Calculated properties

* AlSb, elements: Al and Sb: r2SCAN+rVV10 lowest E_f(Al_Sb + Sb_Al) 2.64 eV